Simulation summary

HBr adsorbate on the silicon-terminated (111) face of TiSi$_{2}$ in the C54 structure by r2SCAN+rVV10//rev-vdW-DF2 (remark: the same calculation in rev-vdW-DF2 missed its lab check on binding energies) -> adsorption Gibbs free energy ΔG$_{ads}$(T, p) at T = 200 °C and p = 10 Pa, harmonic approximation 0.75 eV, adsorption Gibbs free energy ΔG$_{ads}$(T, p) at T = 300 °C and p = 10 Pa, harmonic approximation 0.95 eV, adsorption Gibbs free energy ΔG$_{ads}$(T, p) at T = 400 °C and p = 10 Pa, harmonic approximation 1.15 eV
Si-terminated fluorite NiSi2(111) / C11b WSi2(110) junction, listed from the bottom up, matched at 4:3 surface cells, strained by up to 1.6%, close-packed rows parallel by r2SCAN + Landauer transport (remark: this method missed its lab check on sharp joins of pure metals; an idealized interface; sensitive to the cell, as the crystal has few channels) -> AR 6.39 fΩ m², average reflection probability for electrons incident from the lower NiSi$_{2}$ 83.5 %, average electron reflection probability on incidence from the upper WSi$_{2}$ 32.7 %, Landauer conductance per unit area 0.09093 ×10¹⁵ S/m²
aqueous [Ca(C2H4O7P2)(H2O)4]²⁻, distorted pentagonal bipyramidal, singlet, ligand bound by 3 phosphoryl O, protonated at alcohol O; ligand, in any protonation state: 1-hydroxyethane-1,1-diphosphonate by B3LYP-D4/C-PCM with no outer waters -> highest harmonic frequency 3857 cm^-1
the gas-phase reaction Sr(triaz)2 → Sr(triaz) + triaz, triaz: 1,3-diisopropyltriazenido by a collision-limit estimate on PBE0-D3(BJ) (remark: not checked against measurements) -> log10 of the upper limit to the high-pressure-limit rate constant (s⁻¹) at 200 °C -21.6, log10 of the upper limit to the high-pressure-limit rate constant (s⁻¹) at 300 °C -14.3, log10 of the upper limit to the high-pressure-limit rate constant (s⁻¹) at 400 °C -9.1
Sc- and Nb-codoped o-ZrO$_{2}$ (Pca2₁), Sc at 12.5% and Nb at 12.5% of the cation sublattice, stress-free, one quasi-random Zr24Sc4Nb4O64 cell by r2SCAN+rVV10 -> mass density ρ 5.855 g/cc, effective polar optical phonon frequency 303 cm^-1
the gas-phase reaction Si(CH3)3(N(CH3)2) + SiH3OH → Si(CH3)3(OSiH3) + HN(CH3)2, second reactant: a molecular model of a lone silanol, in its smallest model; surface modeled: silica by r2SCAN-D4//ωB97X-D3(BJ) (remark: not checked against measurements) -> activation enthalpy ΔH‡ at 298 K for the singlet pathway from isolated reactants 36.8 kJ/mol
HfO$_{2}$/SiO$_{2}$/Si(001), O atom (bonded to 2 Si at 1.64 Å with an angle of 149°; 1.6 Å from the defect's centre; at the Si/SiO2 interface at the channel's lower face) at a Si dangling bond (backed by two Si and one O) (charge 0; spin moment 1 μB; 0.5 Å into the Si from the Si/SiO2 interface at the channel's lower face) in a stack by HSE06 ΔSCF (remark: atoms' shifts narrowly missed their lab check; one small model of the interface; the mean of any spin-split line) -> O 1s BE shift vs. the mean BE inside defect-free a-SiO$_{2}$ on the channel's top surface -1.27 eV
Br-covered Rh(111) (4.0 Br atoms per nm² on the terrace), etch step *RhBr + *Br → RhBr2(g) (the Rh is an adatom, and takes Br from the terrace), 0.99 nm² cell by transition-state theory on RPBE//r2SCAN+rVV10 (remark: not checked against measurements; a higher saddle may lie on the way; another form of the site takes a further ligand with no barrier; its electronic state is in doubt; r2SCAN+rVV10's magnetism here may be an artefact; the products lie above the transition state) -> log10 of the rate coefficient for barrier crossing in s⁻¹ at 25 °C 10.8, log10 of the rate coefficient for barrier crossing in s⁻¹ at 250 °C 11.4, log10 of the rate coefficient for barrier crossing in s⁻¹ at 600 °C 11.8
a shorted capacitor of polar (Pca21) ZrO2 (001) between W(110) electrodes, 8 cation planes thick, bcc W strained to fit the film, abrupt single-domain model, polarization counted from cubic fluorite by TASK on r2SCAN+rVV10 geometries (remark: the same calculation in HSE06 missed its lab check) -> n-type SBH (polarization away from the interface) 1.97 eV, electron Schottky barrier height with polarization pointing toward the interface 2.12 eV, Φ$_{p}$ (P pointing away from the interface) 3.16 eV, p-type Schottky barrier with polarisation pointing towards the interface 3.00 eV
clean TiN(100), bis(ethylcyclopentadienyl)ruthenium adsorbed on a full inhibitor layer of bis(dimethylamino)dimethylsilane (bound by SiMe2(NMe2)2 → SiC4H12N* + C2H6N*; 1.1 per nm²), less one molecule per cell,, 1.78 nm² cell by transition-state theory on optB88-vdW//r2SCAN+rVV10 (remark: not checked against measurements; with estimated vibrations) -> Arrhenius activation energy of molecular desorption at 250 °C 1.10 eV, log10 of the rate constant for non-dissociative desorption in s⁻¹ at 150 °C 5.1, log10 of the rate constant for non-dissociative desorption in s⁻¹ at 250 °C 7.7, log10 of the rate constant for non-dissociative desorption in s⁻¹ at 350 °C 9.3
ion-pair production in the gas phase (e + MoClBr$_{2}$ → MoBr$_{2}$⁺ + Cl⁻ + e) by PBE0-D3(BJ)//ωB97X-D3(BJ) (remark: not checked against measurements) -> thermochemical threshold at 0 K 8.82 eV
hexagonal niobium diboride (P6/mmm, hexagonal) by r2SCAN meta-GGA -> compression modulus 297 GPa
S at a Sc site of the [1-10] Σ3 (112) symmetric tilt grain boundary in ordered L1_2 Al$_{3}$Sc, substituting for Sc 0.5 Å from the boundary plane, one solute atom per 1.64 nm² by r2SCAN meta-GGA (remark: not checked against measurements; the solute relaxes over 1 Å off that site) -> energy change on moving the solute from a substitutional site in bulk Al$_{3}$Sc to the segregation site -1.80 eV
4H-silicon carbide, complex formed by a Si antisite on the C site and a C vacancy (SiC–VC), 4H polytype, charge -1, spin 1/2, on the quasi-cubic site of C and the quasi-cubic site of C, about C1 symmetry, nucleus: Si with 4 C at 1.89 to 1.90 Å, 6.07 Å from the atom with the most spin by HSE06 hybrid DFT -> net spin within the atom's Voronoi cell 0.021 electrons, s contribution to the site's PAW-sphere spin magnetisation 0.003 electrons, net p-electron spin within the atom's projector augmented-wave sphere 0.007 electrons, integrated d spin density inside the atomic PAW sphere 0.002 electrons
loss of OAc from SiF$_{3}$(OAc) to give SiF$_{3}$ in the gas phase by ωB97M-V//ωB97X-D3(BJ) (remark: not checked against measurements) -> BDE(0 K) 5.49 eV
isolated neutral Cs–Tl atom pair, lowest electronic state found, relative to the separate atoms by scalar-relativistic PBE0 (remark: not checked against measurements; lacks spin-orbit coupling, which matters here) -> interatomic potential energy U(r) at r = 1.2 Å 163.4 eV, interatomic potential energy U(r) at r = 1.3 Å 110.2 eV, interatomic potential energy U(r) at r = 1.4 Å 75.63 eV, interatomic potential energy U(r) at r = 1.5 Å 52.64 eV, interatomic potential energy U(r) at r = 1.6 Å 37.03 eV, interatomic potential energy U(r) at r = 1.8 Å 18.69 eV
interstitially incorporated H close to where the HfO$_{2}$/SiO$_{2}$ stack meets a strained Si$_{0.75}$Ge$_{0.25}$(001) layer pseudomorphic to Si, 6.6 Å into the Si0.75Ge0.25 from interface 4, the lower (001) face of Si0.75Ge0.25 against SiO2, bonded to 2 Si at charge +1, bonded to 1 Si at charge -1 by HSE06 hybrid DFT (remark: one site in one model; this method missed its lab check) -> effective correlation energy U_eff at charge state 0 -0.27 eV
bixbyite indium oxide, Ag at an interstitial site (Ag$_\text{i}$) by HSE06 hybrid DFT (remark: a lower state may be missing; this method missed its lab check on levels) -> emission FWHM at room temperature for electron capture in charge state +2 0.55 eV
Ca-doped antipolar orthorhombic Pbca HfO$_{2}$ with 3.12% Ca on the cation sites and 1.56% charge-compensating O vacancies on the O sites, clamped to the polar phase's (001) plane at +1% biaxial strain, in its own lowest orientation, one quasi-random Hf31CaO63 cell by DFT-LDA (remark: not checked against measurements) -> smallest of the three pseudocubic lattice parameters 4.924 Å, middle pseudocubic lattice parameter 5.030 Å, length of the longest pseudocubic cell edge 5.237 Å
bare Cu(111) surface relative to amorphous HfO$_{2}$ with 6.7 OH nm⁻², initial uptake of methoxo(methyl)bis(methylcyclopentadienyl)hafnium after the inhibitor (dimethylamino)trimethylsilane (100 Pa; a layer with a one-molecule gap in each cell wherever it stays), precursor at 10 Pa by transition-state theory on r2SCAN+rVV10 (no better than guessing on published processes) (remark: this method missed its lab check on sticking probabilities; first steps on ideal surfaces, not a film's selectivity; one patch of a glass that a learned potential made; the limits are for a further step that takes 1 s or no time; this approach missed its lab check on selectivity; uptake on Cu(111) may be too high; uptake on HfO2 is rough) -> lower limit of log10 r$_{uptake}$(Cu(111)) − log10 r$_{uptake}$(HfO$_{2}$) at 150 °C 7.8, lower limit of log10 r$_{uptake}$(Cu(111)) − log10 r$_{uptake}$(HfO$_{2}$) at 250 °C 6.2, upper estimate of log10 of the uptake rate on Cu(111) relative to HfO$_{2}$ at 150 °C 13.0, upper estimate of log10 of the uptake rate on Cu(111) relative to HfO$_{2}$ at 250 °C 11.3
reaction Mo(PhMe)2(g) + 3 (CH3)3CNH2(g) → Mo(s) + 3 CH3C(CH2)CH3(g) + 3 CH3CN(g) + 4 C2H4(g) by optB88-vdW//rev-vdW-DF2 (remark: this method missed its lab check, putting depositions too far uphill) -> reaction energy without zero-point or thermal corrections 6.11 eV, Δ$_{r}$G at 200 °C, p$_{i}$ = 1 bar for every gas 0.26 eV, Δ$_{r}$G at 300 °C, p$_{i}$ = 1 bar for every gas -0.83 eV, Δ$_{r}$G at 400 °C, p$_{i}$ = 1 bar for every gas -1.90 eV
the reaction CH3C* → CH3* + C* on Si-terminated TaSi2(10-12) by harmonic transition-state theory on rev-vdW-DF2 (remark: this method missed its lab check on barriers; the surface itself rearranges) -> log₁₀ of the forward rate constant k$_{f}$ (s⁻¹) at 200 °C -7.4, log₁₀ of the forward rate constant k$_{f}$ (s⁻¹) at 300 °C -3.7, log₁₀ of the forward rate constant k$_{f}$ (s⁻¹) at 400 °C -1.1, log10(k$_{rev}$/s⁻¹) at 300 °C, per site at unit coverages 0.6
magnesium- and hafnium-codoped wurtzite AlN, with 16.7% and 16.7% of cation sites occupied, respectively, (0001) film at +2% biaxial strain, one quasi-random Al32Mg8Hf8N48 cell, single domain by DFT-LDA (remark: not checked against measurements) -> elastic constant C$_{11}$ 290 GPa, elastic constant C$_{12}$ 133 GPa, elastic constant C$_{13}$ 128 GPa, elastic constant C$_{33}$ 160 GPa, elastic constant C$_{44}$ 110 GPa
wurtzite aluminum nitride, complex formed by N-site O and a N vacancy (ON–VN), charge +1, spin 1/2, about Cs symmetry, nucleus: N with 4 Al at 1.88 to 1.89 Å, 4.75 Å from the atom with the most spin, mean of 2 alike by HSE06 hybrid DFT -> net p-electron spin within the atom's projector augmented-wave sphere 0.018 electrons
the transition state in the aqueous cleavage of the Si-O bond of Si(OSiH3)(CH3)2-OSiH3 (a cluster model of a low-k organosilicate) by H3PO4, 3 further explicit waters, etchant at 1 mol/L, direct path with no adduct; at this point: Si-O forms, Si-O breaks and 4 H transfers by ωB97M-V/SMD//B3LYP-D4 -> Wiberg bond order (WBO) of the silicon–oxygen bond to the leaving group 0.46, IAO net charge q(Si) of the central atom 1.65 e, charge of the departing O atom in the intrinsic atomic orbital basis -0.94 e, Wiberg index of the developing Si···O bond 0.33
InAs (F-43m) with Si on 6.25% of the As sites (1.1×10²¹ cm⁻³), periodic array of neutral dopants, at the undoped r2SCAN+rVV10 lattice, no spin-orbit coupling by TASK on r2SCAN geometries (remark: not checked against measurements) -> ratio of doped to pristine band group velocity at the Fermi level, with supercell folding corrected for 1.03, band-unfolding weight on the Fermi surface 80 %, relative Si weight in the band's Fermi-surface states 8.5 %, wavefunction weight of the undoped band on the replaced atom at k$_{F}$ 4.6 %
the gas-phase dissociation WF2(NH2) → WF(NH2) + F by PBE0-D3(BJ)//ωB97X-D3(BJ) (remark: not checked against measurements; a ground state's spin is unsure) -> BDE(0 K) 5.76 eV
N-decorated O vacancy near the interface of amorphous Al$_{2}$O$_{3}$ on amorphous InGaZn$_{4}$O$_{7}$, 0.1 Å into the amorphous Al2O3 from interface 1 by HSE06 hybrid DFT (remark: one site in one model; a metastable level; the glass itself may hold the carrier; this method missed its lab check) -> trap energy E$_{T}$ − E$_{V}$ for the +1/0 transition, with respect to the a-InGaZn$_{4}$O$_{7}$ valence band 1.82 eV
amorphous SiO2 with 4.1 OH per nm², tetrakis(tert-butoxo)hafnium adsorbed on a full inhibitor layer of (dimethylamino)trimethylsilane (bound by SiMe3(NMe2) + H* → SiC3H9* + C2H7N; 2.8 per nm²), less one molecule per cell,, 1.45 nm² cell, gas at 10 Pa by transition-state theory on ωB97M-V//r2SCAN+rVV10 (remark: not checked against measurements; one patch of a glass that a learned potential made; the slab has a lower form; with estimated vibrations) -> log10 of the fractional coverage of physisorbed or chemisorbed intact molecules in equilibrium with the gas at 250 °C, not counting reactions -6.9
gaseous CrCl2, name: chromium dichloride by r2SCAN-D4//ωB97X-D3(BJ) (remark: not checked against measurements; an electronic state is unsure) -> VIE 9.49 eV, vertical electron detachment energy of the anion 2.84 eV
TaN(100) (cubic, clean, distorted), C atom (in C4F6; bonded to F and 2 C; one of 2 alike) of reacted octafluorocyclobutane (split into C4F6 (on Ta) and 2 × F (on Ta)), coverage 0.65 per nm² by r2SCAN ΔSCF on r2SCAN+rVV10 geometries (remark: not checked against measurements; the thin slab distorts; the surface is metastable, as it has a lower form; the slab is probably too thin, so it may be 0.4 eV off; other products may be lower) -> core-level C 1s binding-energy shift (relative to C bonded to 2 F and 2 C in gaseous C4F8, after adding the adsorbate-free surface's work function) -5.95 eV, initial-state part of the C 1s shift (relative to C bonded to 2 F and 2 C in gaseous C4F8, after adding the adsorbate-free surface's work function) -1.97 eV, final-state (screening) part of the C 1s shift (relative to C bonded to 2 F and 2 C in gaseous C4F8, after adding the adsorbate-free surface's work function) -3.98 eV
an O vacancy with added NH near the interface of amorphous SiO2 on amorphous InGaZnO4 (model 2), 1.2 Å into the amorphous InGaZnO4 from interface 1 by HSE06 hybrid DFT (remark: one site in one model; the defect moves or rebonds away from this site; a nearby site is lower; a lower structure may be missing; not checked against measurements) -> BE w.r.t. free NH radical (E$_{F}$ at amorphous InGaZnO$_{4}$ VB maximum, positive = bound) -0.07 eV, BE vs. free NH radical (mid-gap E$_{F}$ in a-InGaZnO$_{4}$, positive = bound) 2.09 eV, NH binding energy E$_{b}$ (vs. free radical, E$_{F}$ at the a-InGaZnO$_{4}$ CBM, positive = bound) 4.72 eV